## GaCd₂AgSe₄ [I-42m]
MACE-MPA-0 (machine-learned potential) results
remark: without LO-TO splitting
highest-frequency Γ mode without LO–TO splitting: 207 cm-1